Simulation summary

According to DFT-PBEsol, diffusion of the pair of substitutional Si and a vacancy on Ta sites along the (10-12) twin boundary in WC-type TaN (remark: not checked against measurements; not relaxed in its magnetic state) has a segregation energy of the defect from the TaN lattice interior (negative = trapped at the boundary) of -0.84 eV.